First-principles data

At the RPA@PBEsol//r2SCAN+rVV10 level, acetic acid adsorbed on bare Ge(100), with buckled dimers (p(2×2)) (molecular adsorption, coverage 0.78 nm⁻²) (remark: this method missed its lab check) shows an adsorption energy (negative if bound) of -0.73 eV.

According to r2SCAN+rVV10, hexafluoroacetylacetone (enol) adsorbed on hydroxylated wurtzite ZnO(10-10), with 3.0 terminal OH, 3.0 bridging OH and 3.0 H2O per nm² (molecular adsorption, coverage 0.75 nm⁻²) (remark: not checked against measurements; at best metastable, as a reacted form is lower in r2SCAN+rVV10) has an adsorption energy (negative if bound) of -0.77 eV.

According to r2SCAN+rVV10, Ru(acac)3 adsorbed on bare Ru(0001) (coverage 0.63 per nm², intact) (remark: this method missed its lab check; partly dissociated, with a bond stretched by over 18%) has an adsorption energy (negative if bound) of -4.39 eV.

At the HSE06-D3//r2SCAN+rVV10 level, adsorbed SnCl<sub>4</sub> on the hydroxylated (-111) surface of monoclinic ZrO<sub>2</sub>, with 4.5 bridging OH groups per nm² (molecular adsorption, coverage 0.75 nm⁻²) (remark: not checked against measurements; a bond of the surface opens) shows an adsorption energy (negative if bound) of -3.02 eV.

At the ωB97M-V//r2SCAN+rVV10 level, CO adsorbed on Si(100)-(2×1), with one H on each dimer atom (coverage 0.85 per nm², intact) (remark: not checked against measurements; at best metastable, as a reacted form is lower in r2SCAN+rVV10) shows an adsorption energy (negative if bound) of -0.19 eV.

According to ωB97M-V//r2SCAN+rVV10, adsorbed Cl<sub>2</sub> on β-Si<sub>3</sub>N<sub>4</sub>(0001) with surface densities of 6.0 nm⁻² NH<sub>2</sub> and 6.0 nm⁻² NH (molecular adsorption, coverage 0.67 nm⁻²) (remark: not checked against measurements) has an adsorption energy (negative if bound) of -0.28 eV.

According to RPBE//rev-vdW-DF2, NH3 adsorbed on Rh(111) precovered with 9.9 O per nm² (1.01 nm² cell) (remark: the same calculation in rev-vdW-DF2 missed its lab check on clean surfaces; the layer rearranges into a higher form than its reference, and a lower one may exist; the search may have missed a lower arrangement of the layer) has an adsorption energy E<sub>ads</sub> (negative = bound) of -0.54 eV and a ΔΔE_ads vs. clean surface (positive = weaker binding) of 0.05 eV.

At the rev-vdW-DF2 level, MoCl<sub>5</sub> adsorbed on the Mo(110) surface precovered with 3.6 × 10^14 C<sub>2</sub>H<sub>5</sub>/cm² (supercell area of 1.12 nm²) (remark: this method missed its lab check on clean surfaces; the layer rearranges into a higher form than its reference, and a lower one may exist; it may split as it lands) shows an adsorption energy E<sub>ads</sub> (negative = bound) of -5.79 eV.

According to ωB97M-V//r2SCAN+rVV10, CdMe2 adsorbed on hydroxylated α-Al2O3(0001), with 15.3 bridging OH per nm² (coverage 0.73 per nm², intact) (remark: not checked against measurements) has an adsorption energy (negative if bound) of -0.79 eV.

According to r2SCAN+rVV10, ZnCl<sub>2</sub> on the clean bixbyite In<sub>2</sub>O<sub>3</sub>(111) surface (molecular adsorption, coverage 0.56 nm⁻²) (remark: not checked against measurements) has an adsorption energy (negative if bound) of -2.35 eV.

According to rev-vdW-DF2//r2SCAN+rVV10, pyrrole adsorbed on a free monolayer of MoS2 (molecular adsorption, coverage 0.72 nm⁻²) (remark: not checked against measurements) has an adsorption energy (negative if bound) of -0.46 eV.

At the ωB97M-V//r2SCAN+rVV10 level, (2,4-dimethylpentadienyl)(ethylcyclopentadienyl)ruthenium adsorbed on amorphous SiO2 with 2.1 OSiMe3 and 2.1 OH per nm² (molecular adsorption, coverage 0.69 nm⁻²) (remark: not checked against measurements; distant slab atoms move, so it may depend on the cell's size; one small patch, and a learned potential made the glass; the surface is metastable, as it has a lower form) shows an adsorption energy (negative if bound) of -1.01 eV.

At the optB88-vdW//rev-vdW-DF2 level, Ni(acac)2 adsorbed on Al/Ni-terminated NiAl(110) precovered with 2.4 CH3 per nm² (1.64 nm² cell, acac: acetylacetonate) (remark: the same calculation in rev-vdW-DF2 missed its lab check on clean surfaces) shows an adsorption energy E<sub>ads</sub> (negative = bound) of -2.06 eV and a ΔΔE_ads vs. clean surface (positive = weaker binding) of -0.03 eV.

At the ωB97M-V//r2SCAN+rVV10 level, NH3 adsorbed on GaAs(100)-(2×2), ending in As-S pairs (molecular adsorption, coverage 0.78 nm⁻²) (remark: not checked against measurements) shows an adsorption energy (negative if bound) of -0.49 eV.

According to RPBE//rev-vdW-DF2, CO/ScSi(010) (Sc/Si-terminated, axis convention c < a < b) (remark: the same calculation in rev-vdW-DF2 missed its lab check; the program warned about an electronic state) has an adsorption energy E<sub>ads</sub> (negative = bound) of -1.16 eV and a formation energy referenced to gas-phase CH<sub>4</sub>, H<sub>2</sub>O and H<sub>2</sub> of 1.56 eV.

According to r2SCAN+rVV10, HfCp(NMe2)3 adsorbed on bare TiN(111), ending in Ti (molecular adsorption, coverage 0.68 nm⁻²) (remark: this method missed its lab check; partly dissociated, with a bond stretched by over 18%; the slab's magnetism is unchecked; the slab's magnetism is probably much exaggerated; at best metastable, as a reacted form is lower in r2SCAN+rVV10) has an adsorption energy (negative if bound) of -3.38 eV.